Computed values

crystal	space group	theory	remark	ω_max(Γ) [cm-1]
LiNbIrTl	F4̄3m, no. 216	r2SCAN	without LO-TO splitting	379